Crystal & System & Theory & Remark & FS energy vs. lone neutral passivated center and HF(g) [eV] \\
\hline
Ge_2O≡Ge dangling bond near the Ge(001)/Al$_2$O$_3$ interface & 0.3 Å into the Ge from interface 2, the lower (001) face of Ge against Al2O3, total charge 0, reaction: Ge-H + HF → Ge-F + H2 & RPBE & one path at one site in one model; the products have a lower arrangement; not checked against measurements & 1.43 \\